Simulation summary

sursassite (Mn₂Al₃Si₃O₁₁(OH)₃)
functional: PBE+D3
remark: D3 may have made this false
formation energy: -2.37 eV per atom